Calculated properties

## amorphous InGaZnO4 of low density (4.75 g/cm³), O atom (bonded to 1 In, 1 Ga and 1 Zn at 1.80 to 2.07 Å), defect-free, quenched sample 3
HSE06 on r2SCAN geometries results
remark: such values missed their lab check; a learned potential made the glass
quadrupole coupling C_Q of ¹⁷O: 5.98 MHz